crystal & space group & case & theory & static relative permittivity \\
\hline
Mg$_3$ZnO$_4$ & Pm$\bar{3}$m, No. 221 & +1.2% shear, axes [001] and [110] & GGA-PBE & 13.8 \\